First-principles data

According to EAM (force field), Ni6CuAu [P2/m, #10] (1 + 1 superlattice) has a B_0 of 151 GPa.
According to PET-OMat-S (machine-learned potential), Ge2AsP [Aem2, #39] (2 + 2 superlattice) has a B_0 of 65 GPa.
At the PET-MAD-S 1.6 (machine-learned potential) level, LaLuV2O8 [I-4m2, #119] (1 + 1 superlattice) shows a B_0 of 117 GPa.
According to HSE, Sr2LiCuP2 [Pmm2, #25] (2 + 2 superlattice) has a B_0 of 55 GPa.
According to PET-OMat-S (machine-learned potential), Ca2MgH6 [P-3m1] has a B_0 of 51 GPa.
According to SevenNet-0 (machine-learned potential), Ti4SnSb [P-6m2, #187] (1 + 1 superlattice) has a B_0 of 113 GPa.
According to PET-OMAD-S (machine-learned potential), Ta2Mo3W3 [Pmmn, #59] (2 + 2 superlattice) has a B_0 of 255 GPa.
At the PET-OMat-S (machine-learned potential) level, MoIr2Ga [P4/mmm, #123] shows a B_0 of 252 GPa.
At the DFT-LDA level, ScInN2 [P-4m2, #115] (1 + 1 superlattice) shows a B_0 of 151 GPa.
At the PET-OMat-S (machine-learned potential) level, Mg2YSiGe [Cmme] (2 + 2 superlattice) shows a B_0 of 63 GPa.
According to PET-OMat-S (machine-learned potential), BaSrMg6Ag4 [Pmmm] (1 + 1 superlattice) has a B_0 of 36 GPa.
According to MACE-MPA-0 (machine-learned potential), HfZrNi4Si4 [Cmmm, #65] (1 + 1 superlattice) has a B_0 of 160 GPa.
According to HSE, rock salt InSe [Fm-3m, #225] has a B_0 of 57 GPa. In the lab, it shows a bulk modulus of 51.2 GPa (rock-salt, high-pressure phase, extrapolated to zero pressure, powder XRD).
At the Stillinger-Weber (force field) level, Hg2Cd2S2TeSe [R3m, #160] (1 + 1 superlattice) shows a B_0 of 54 GPa.
At the r²SCAN level, Cu3FeSe4 [P-43m, #215] shows a B_0 of 35 GPa.
According to PET-OMAD-S (machine-learned potential), Ti2TaNbC3 [Cm, #8] (1 + 1 superlattice) has a B_0 of 217 GPa.
At the PET-OMat-S (machine-learned potential) level, LaYC4 [P4/mmm, #123] (1 + 1 superlattice) shows a B_0 of 99 GPa.
At the GGA-PBEsol level, LaRuGe [P4/nmm] shows a B_0 of 80 GPa.
According to r²SCAN, Pd4TeS [P-3m1, #164] (2 + 2 superlattice) has a B_0 of 128 GPa.
According to SevenNet-0 (machine-learned potential), Sc4RuCuAgGa [R-3m] (2 + 2 superlattice) has a B_0 of 92 GPa.
At the MACE-MPA-0 (machine-learned potential) level, Sr2Y2Ag2SeSTe4 [Amm2, #38] shows a B_0 of 37 GPa.
At the r²SCAN level, Si2SnGe [P-4m2] (2 + 2 superlattice) shows a B_0 of 73 GPa.
According to PET-OMat-S (machine-learned potential), WFeCo4 [F-43m, #216] has a B_0 of 191 GPa.
At the SevenNet-0 (machine-learned potential) level, Y2NiRh [Pmmn, #59] (2 + 2 superlattice) shows a B_0 of 89 GPa.
According to GGA-PBEsol, MoSi2-type Au2Al has a B_0 of 154 GPa.
According to rigid-ion Morse (force field), Ca2SiGeO6 [R-3m] (2 + 2 superlattice) has a B_0 of 224 GPa.
According to MACE-MPA-0 (machine-learned potential), CaYSeS [P4/mmm, #123] (1 + 1 superlattice) has a B_0 of 67 GPa.
At the SevenNet-0 (machine-learned potential) level, Nb2Fe [I4/mmm, #139] (remark: doubtful: it relaxed to a cell whose proportions differ from the given one's by over 8%) shows a B_0 of 214 GPa.
At the PET-OMAD-S (machine-learned potential) level, MgCdTeSe [P4mm] (2 + 2 superlattice) shows a B_0 of 55 GPa.
According to PET-OMat-S (machine-learned potential), HfZrB4 [P6/mmm, #191] (2 + 2 superlattice) has a B_0 of 233 GPa.
At the GGA-PBEsol level, Nb2Ir3Ru3 [P-3m1, #164] (2 + 2 superlattice) shows a B_0 of 318 GPa.
According to PET-OMAD-S (machine-learned potential), HfZrCSe [P-6m2, #187] has a B_0 of 156 GPa.